DFT results

We ran r2SCAN+U+rVV10 on monoclinic Ba4MnCrO10C2 (C2) (remark: the magnetic order is undecided) and found that its total magnetic moment per atom is 0.1 Bohr magnetons per atom.
When orthorhombic perovskite VNaF3 is calculated with r2SCAN, the total magnetic moment per atom is 0.0 Bohr magnetons per atom.
We ran PBE on orthorhombic CrO2Cl2 (Fdd2) and found that its total magnetic moment per atom is 0.0 Bohr magnetons per atom.
When rhombohedral lithium iron aluminum hydride (LiFeAlH6) (R3) is calculated with r2SCAN, the total magnetic moment per atom is 0.0 Bohr magnetons per atom.